## H_O in a-InMgO (In:Mg = 5:1), n = 6 electron-trap sites, E<sub>F</sub> = E<sub>CBM</sub>
DFT (r2SCAN) results
remark: a learned potential made the glass; not checked against measurements
share of sites whose stable charge is +1: 100 %

## interstitial hydrogen in amorphous indium tungsten oxide (In:W = 5:1), n = 18 electron-trap sites, E<sub>F</sub> = E<sub>CBM</sub>
DFT (r2SCAN) results
remark: a learned potential made the glass; not checked against measurements; single trapped electrons weren't searched, and may be lower in hybrids
share of sites whose stable charge is +1: 100 %